- clean Ru(0001), reaction Ru(EtCp)2 → C14H17Ru* + H* (by C-H scission; Ru(EtCp)2 = bis(ethylcyclopentadienyl)ruthenium) at a full inhibitor layer of CF3C2H4SH (bound by CF3C2H4SH → C3H4SF3* + ½ H2; 5.7 per nm²), surface cell area 1.57 nm², p = 10 Pa: transition-state theory on rev-vdW-DF2//r2SCAN+rVV10 (remark: not checked against measurements; from a constrained structure, not a true saddle; with estimated vibrations) activation energy of the reaction from the adsorbed state, from the local Arrhenius slope at 250 °C 7.00 eV, log10 of the forward rate constant from the adsorbed state (s⁻¹) at 250 °C -54.6, log10 of the probability of reaction per gas-surface collision at 250 °C -69.5
- amorphous HfO2 with 6.7 OH per nm², reaction O-H* + HfCpCl3 → O-Hf(C5H5)Cl2* + HCl (HfCpCl3 = trichloro(cyclopentadienyl)hafnium) at a full inhibitor layer of acetylacetone (enol) (bound by Hacac + OH* → C5H7O2* + H2O; 3.3 per nm²), less one molecule per cell,, 1.19 nm² cell, gas at 10 Pa: transition-state theory on rev-vdW-DF2//r2SCAN+rVV10 (remark: not checked against measurements; from a constrained structure, not a true saddle; one patch of a glass that a learned potential made; the inhibitors move aside, over an unknown barrier; the true top may be higher; with estimated vibrations) activation energy of the reaction from the adsorbed state, from the local Arrhenius slope at 250 °C 1.03 eV, log10 of the forward rate constant from the adsorbed state (s⁻¹) at 250 °C 1.2, log10 of the probability of reaction per gas-surface collision at 250 °C -13.5
- clean Cu(111), reaction Si(OH)(OtBu)3 → C12H27O4Si* + H* (by O-H scission; Si(OH)(OtBu)3 = tris(tert-butoxy)(hydroxy)silane), surface cell area 1.48 nm², p = 10 Pa: transition-state theory on r2SCAN+rVV10 (remark: this method missed its lab check on sticking probabilities) activation energy of the reaction from the adsorbed state, from the local Arrhenius slope at 250 °C 0.71 eV, log10(A / s⁻¹) for the reaction from the adsorbed state at 250 °C 12.7, log10 of the forward rate constant from the adsorbed state (s⁻¹) at 250 °C 5.9, log10 of the reverse rate constant in s⁻¹ at 250 °C -0.1, log10 of the probability of reaction per gas-surface collision at 250 °C -0.5
- NH2/NH-terminated amorphous Si3N4 (4.3 NH2/nm², 4.3 NH/nm²), reaction [C8H17O3P]H* + HfCp(NMe2)3 → [C8H17O3P]Hf(C5H5)(NMe2)2* + HNMe2 (HfCp(NMe2)3 = (cyclopentadienyl)tris(dimethylamido)hafnium) at a full inhibitor layer of octylphosphonic acid (bound by OctPO3H2 + NH2* → PC8H18O3* + NH3; 4.3 per nm²), surface cell area 1.16 nm², p = 10 Pa: transition-state theory on r2SCAN+rVV10 (remark: not checked against measurements; from a constrained structure, not a true saddle; its edge-sharing tetrahedra may be unusually reactive; one patch of a glass that a learned potential made; the slab has a lower form; with estimated vibrations) activation energy of the reaction from the adsorbed state, from the local Arrhenius slope at 250 °C 5.35 eV, log10(A / s⁻¹) for the reaction from the adsorbed state at 250 °C 11.0, log10 of the forward rate constant from the adsorbed state (s⁻¹) at 250 °C -40.6, log10 of the probability of reaction per gas-surface collision at 250 °C -55.0
- bare TiN(100) surface, reaction Co(iPr-amd)2 → C16H33CoN4* + H* (by C-H scission, with the H going to the surface's N; Co(iPr-amd)2 = bis(N,N'-diisopropylacetamidinato)cobalt), surface cell area 1.78 nm², p = 10 Pa: transition-state theory on rev-vdW-DF2//r2SCAN+rVV10 (remark: this method missed its lab check on sticking probabilities; the adsorbed molecule has a nearly broken bond) activation energy of the reaction from the adsorbed state, from the local Arrhenius slope at 250 °C 0.99 eV, log10 of the forward rate constant from the adsorbed state (s⁻¹) at 250 °C 1.9, log10 of the forward turnover frequency in s⁻¹ at 250 °C, neglecting the reverse reaction 1.4
- disordered RuO2 adlayer on Ru(0001) with surface OH coverage of 3.8 per nm² (model of native RuOx on Ru), reaction O-H* + Ru(EtCp)2 → O-Ru(EtCp)* + EtCpH (Ru(EtCp)2 = bis(ethylcyclopentadienyl)ruthenium) at a full inhibitor layer of bis(dimethylamino)dimethylsilane (bound by SiMe2(NMe2)2 + H* → SiC4H12N* + C2H7N; 1.9 per nm²), surface cell area 1.57 nm², p = 10 Pa: transition-state theory on r2SCAN+rVV10 (remark: not checked against measurements; a spectator ligand has slipped on or left its metal; one patch of a glass that a learned potential made; with estimated vibrations) activation energy of the reaction from the adsorbed state, from the local Arrhenius slope at 250 °C 2.57 eV, log10(A / s⁻¹) for the reaction from the adsorbed state at 250 °C 12.6, log10 of the forward rate constant from the adsorbed state (s⁻¹) at 250 °C -12.1, log10 of the reverse rate constant in s⁻¹ at 250 °C 12.5, log10 of the probability of reaction per gas-surface collision at 250 °C -23.5
- amorphous Si2N2O slab bearing NH2 (1.7 nm⁻²), OH (3.4 nm⁻²) and NH (3.4 nm⁻²), reaction O-H* + Hf(OtBu)4 → O-Hf(OtBu)3* + tBuOH (Hf(OtBu)4 = tetrakis(tert-butoxo)hafnium), surface cell area 1.18 nm², p = 10 Pa: transition-state theory on r2SCAN+rVV10 (remark: this method missed its lab check on sticking probabilities; a lower, reacted state exists; crowded by its periodic images; its edge-sharing tetrahedra may be unusually reactive; one patch of a glass that a learned potential made; the slab has a lower form) activation energy of the reaction from the adsorbed state, from the local Arrhenius slope at 250 °C 0.27 eV, log10(A / s⁻¹) for the reaction from the adsorbed state at 250 °C 12.7, log10 of the forward rate constant from the adsorbed state (s⁻¹) at 250 °C 10.1, log10 of the reverse rate constant in s⁻¹ at 250 °C 11.5, log10 of the probability of reaction per gas-surface collision at 250 °C -0.7
- hydroxylated (0001) surface of hexagonal La2O3 with 10.0 OH groups per nm², reaction Ru(tmm)(CO)3 → RuC7H6O3* (in which the surface's O-H bond parts; Ru(tmm)(CO)3 = tricarbonyl(trimethylenemethane)ruthenium) at a full inhibitor layer of aniline (bound by aniline + OH* → C6H6N* + H2O; 3.3 per nm²), surface cell area 1.20 nm², p = 10 Pa: transition-state theory on ωB97M-V//r2SCAN+rVV10 (remark: not checked against measurements; the inhibitors move aside, over an unknown barrier; the slab has a lower form; the surface has many forms, and lower ones may exist; with estimated vibrations) activation energy of the reaction from the adsorbed state, from the local Arrhenius slope at 250 °C 1.94 eV, log10 of the forward rate constant from the adsorbed state (s⁻¹) at 250 °C -6.4, log10 of the probability of reaction per gas-surface collision at 250 °C -17.6